formula & symmetry & method & bulk modulus B [GPa] \\
\hline
orthorhombic ordered Hf0.5Zr0.5B & Amm2, #38 & PBEsol & 188 \\